Calculated properties

transition-state theory on r²SCAN+rVV10 gives a single W adatom on Cu(100) with Al in a quarter of its top layer (remark: not checked against measurements; the adatom is metastable, as it's lower once it enters or rearranges the surface; probably depends on the cell's size; functionals disagree on its spin; the added element's arrangement is assumed; the prefactor is assumed, and may be tenfold off) a per-path rate constant for adatom exchange with a surface atom at 25 °C of 9.5e+06 s⁻¹, a per-path rate constant for adatom exchange with a surface atom at 100 °C of 1.2e+08 s⁻¹, a per-path rate constant for adatom exchange with a surface atom at 250 °C of 2e+09 s⁻¹ and a per-path rate constant for adatom exchange with a surface atom at 400 °C of 1e+10 s⁻¹.